Q: What does r2SCAN give for Ba<sub>2</sub>Pt<sub>3</sub>AuSi<sub>4</sub> (P-4m2)?
A: The average partial charge on barium by Bader partitioning is 1.27 e, the average partial charge on platinum by Bader partitioning is -1.33 e, the average partial charge on gold by Bader partitioning is -0.80 e and the average partial charge on silicon by Bader partitioning is 0.56 e.

Task: estimate the r2SCAN result for ScMn6GaSn5 (P-6m2).
Answer: bulk modulus 68 GPa

Task: estimate the r2SCAN result for Sc<sub>4</sub>Ga<sub>2</sub>O (P2<sub>1</sub>/m).
Answer: occupation n_2p per O atom 4.9 and band center ε_2p − E<sub>F</sub> of occupied O states -6.17 eV

Q: What does r²SCAN+rVV10 give for CH6N8O5 (P21/m)?
A: The energy above the convex hull is 498 meV/atom, the cohesive energy (E<sub>coh</sub>) is 3.93 eV/atom and the density ρ is 1.84 g/cc.